orthorhombic AgMgGaSe3 [C222_1] / G0W0@r2SCAN (with r2SCAN's spin-orbit coupling added) / calculated Eg^dir (G0W0+SOC): 2.29 eV / calculated energy of the minimum direct gap above Eg in G₀W₀ with SO coupling: 0.00 eV
orthorhombic Sc3Ge4 [Cmcm] / r2SCAN+rVV10 / cell volume per atom: 18.8 A^3/atom
β-magnesium pyrovanadate, neutral oxygen monovacancy (v_O) / DFT (r2SCAN) / change in total cell magnetization due to one vacancy: 2 μB
hexagonal Zr5Sn3S [P6_3/mcm], (11-22)-oriented surface / the study of adsorption in HSE06+D4 (starting from r2SCAN's structures) / adsorption energy ΔE_H calculated with HSE06+D4: -1.31 eV / adsorption energy ΔE_N calculated with HSE06+D4: -2.63 eV / ΔE_H* − ΔE_N* at the HSE06-D4 level: 1.32 eV
spinel MgRh2O4 [Fd-3m] / DD-RSH-CAM with spin-orbit coupling / calculated band-gap energy: 4.19 eV
tetragonal CuHg2InSe4 [I-42m] / hybrid DFT (HSE06) / calculated band-gap energy: 0.29 eV
rhombohedral CaCu3Se3 [R-3] / r2SCAN+rVV10 / shear modulus μ: 23 GPa / Young's modulus E: 61 GPa
cubic Mg3Ta2Al18 [Fd-3m] / DFT (r2SCAN) / cell volume per atom: 17.3 A^3/atom
C15 LuFe2 / DFT (r2SCAN) / density ρ: 10.15 g/cm^3 / formation energy ΔEcp relative to the most competing phases: 5 meV/atom / atomisation energy per atom: 4.61 eV atom⁻¹ / total DOS at the Fermi energy: 1.01 per eV per atom
tetragonal Al2SbAs [P-4m2] / derived from a search for surface states (r2SCAN+rVV10) (remark: may differ on a face or cut of like energy) / surface band gap as a percentage of the bulk gap at the semi-local level: 91 %
hexagonal Ru3Os [P6_3/mmc], (0001)-oriented surface / DFT (r2SCAN) / E_surf: 2.91 J/m^2
LiGdTe2 [R-3m] / r2SCAN+rVV10 / particle elongation (Gibbs–Wulff construction): 1 / Wulff shape flatness: 1.66 / Wulff area ratio A_{hkl}/A_total for the dominant form: 45 % / mean specific surface energy of the Wulff polyhedron: 0.46 J/m^2 / formation energy E_f of 5 nm NPs: -1.387 eV atom⁻¹ / particle sphericity from the Wulff construction: 0.85
Rb2InGe4As7 [Cm] / the study of doping limits (r2SCAN, against HSE06's band edges) / p-type dopability limit above the valence band edge: 0.62 eV / n-type pinning energy below the CBM: -0.02 eV / lower of the n-type and p-type doping limits: -0.02 eV
tetragonal Hg2SiTe4 [I-4] / r2SCAN+rVV10 / compression modulus: 34 GPa
orthorhombic Y4CoGa3 [Pmm2] / DFT (r2SCAN) / density ρ: 5.59 g/cm^3 / formation energy ΔEcp relative to the most competing phases: 69 meV/atom / atomisation energy per atom: 4.26 eV atom⁻¹ / total DOS at the Fermi energy: 0.64 per eV per atom
tetragonal CeCu4Al2 [I4/mmm] / DFT (r2SCAN) / E_form: -0.32 eV atom⁻¹
monoclinic YNi2B2 [C2/c] / DFT (r2SCAN) / compression modulus: 173 GPa
HoAu3 [Pmmn], (021) surface / DFT (r2SCAN) / work function Φ: 4.14 eV
hexagonal tantalum heminitride [P-31m], dilute Al dopant / DFT (r2SCAN) / dilute heat of solution of Al: 1.01 eV / aluminum solution energy E_sol at saturation: 1.74 eV / misfit volume of Al: -2.0 Å3
rhombohedral Ca3LaP3 [R3c] / r2SCANh / magnetic moment: 0.00 μ_B/atom
triclinic (C5H9N4)(CH3O3S)·H2O [P-1] / r2SCAN+rVV10 / cell volume per atom: 9.3 A^3/atom
orthorhombic ScAlN2 [Pmc2_1] / DD-RSH-CAM / calculated Eg (DD-RSH-CAM): 4.70 eV
orthorhombic Ca5Zr3F22 [P2_12_12], oxygen interstitial (O_i) / r2SCAN, against HSE06's band edges / depth of the donor charge transition level from the CBM: 6.27 eV / acceptor ionisation energy (EA − EV): 3.61 eV / deepest defect level measured from the nearest band edge: 3.87 eV
monoclinic Mn5Co4Al9 [C2/m], non-spin-polarized / DFT (r2SCAN) / density ρ: 5.89 g/cm^3 / atomisation energy per atom: 3.89 eV atom⁻¹ / total DOS at the Fermi energy: 0.913 per eV per atom
cubic V2WMo [Fm-3m], (210)-oriented surface / DFT (r2SCAN) / E_surf: 3.30 J/m^2
cubic perovskite strontium metasilicate, sodium-for-strontium substitution (NaSr) / r2SCAN, against HSE06's band edges / acceptor ionisation energy (EA − EV): 0.54 eV / deepest defect level measured from the nearest band edge: 0.54 eV
scheelite-type BaMoO4 [I41/a] / r2SCAN+U / specific capacity Q at full Li insertion: 88 mAh/g
cubic LiMgPdGa [F-43m], (110)-oriented surface / r2SCAN+rVV10 / E_surf: 1.22 J/m^2
ε-Fe5Al8, (110)-oriented surface / BEEF-vdW, on RPBE's structures / energy of adsorption Ead of nitrogen at the BEEF-vdW level: -1.20 eV
tetragonal Ag2InGaTe4 [I-4] / an optimally tuned hybrid (PBE-based) / tuned short-range Fock exchange fraction α: 30.6 % / Wannier spread Ω of the orbital used for tuning: 3.18 Å²
PtAl5 [I4/mcm] / DFT (r2SCAN) / compression modulus: 112 GPa
orthorhombic HgGeN2 [Pna2_1] / hybrid DFT (HSE06) / HSE06 Fermi surface complexity factor for electrons: 0.9 / me* (HSE06, lightest direction): 0.14 m_0 / HSE06 electron effective mass along the heaviest direction: 0.16 m_0 / HSE06 minimum direct CB1–CB2 splitting near the CBM: 2.76 eV / assured electron Fermi-surface complexity factor Nv*K* at the HSE06 level: 0.9 / assured HSE06 electron DOS effective mass: 0.14 m_0